DFT results

rhombohedral intermetallic AgZn2Al2 (R-3m) | r²SCAN | mean Bader basin volume (Ag) 17.1 Å³ | mean Bader basin volume (Zn) 15.5 Å³ | mean Bader basin volume (Al) 14.9 Å³
La4GdSe5 (R-3m) | r2SCAN+rVV10 | mean Bader basin volume (La) 23.4 Å³ | mean Bader basin volume (Gd) 18.7 Å³ | mean Bader basin volume (Se) 32.2 Å³
Fr2PdPo2 (Immm) | r2SCAN+rVV10 | mean Bader basin volume (Fr) 44.6 Å³ | mean Bader basin volume (Pd) 26.8 Å³ | mean Bader basin volume (Po) 46.3 Å³
hexagonal intermetallic Cs2Pt (P63/mmc) | r²SCAN | mean Bader basin volume (Cs) 34.8 Å³ | mean Bader basin volume (Pt) 44.4 Å³